Simulation summary

We ran r2SCAN on a N$_{i}$ center in copper dialuminide (CuAl$_2$) in I4/mcm (theta-phase crystal structure, 96 atomic sites per supercell) (remark: not checked against measurements) and found that its site preference energy (by which it's more stable than N off-centre on a vacant Al site, in the Al-rich limit) is 1.09 eV and its site preference energy (by which it's more stable than N off-centre on a vacant Cu site, in the Al-rich limit) is 0.42 eV.

When O off-centre on a vacant Ni site in NiSi in Pnma (MnP type structure, 96-site supercell) is calculated with r2SCAN (remark: not checked against measurements), the site preference energy (by which it's more stable than O off-centre on a vacant Si site, in the Si-rich limit) is 1.82 eV and the site preference energy (by which it's more stable than interstitial O, in the Si-rich limit) is 1.04 eV.

We ran r2SCAN on interstitial O in Co in Fm-3m (108-site supercell) (remark: not checked against measurements; r2SCAN overstates cobalt's moment) and found that its site preference energy over off-center O in a vacant Co site (any replaced atom returned to the bulk) is 0.71 eV.

We ran r2SCAN on fluorine substituting for molybdenum at an off-centre position in molybdenum (Mo) in Im-3m (supercell with 108 lattice sites) (remark: not checked against measurements) and found that its stabilisation energy ΔE with respect to interstitial fluorine (any substituted host atom moved to the bulk) is 0.39 eV.

We ran r2SCAN on a N$_{i}$ center in iridium (Ir) in Fm-3m (supercell with 108 lattice sites) (remark: not checked against measurements) and found that its site preference energy over off-center N in a vacant Ir site (any replaced atom returned to the bulk) is 0.85 eV.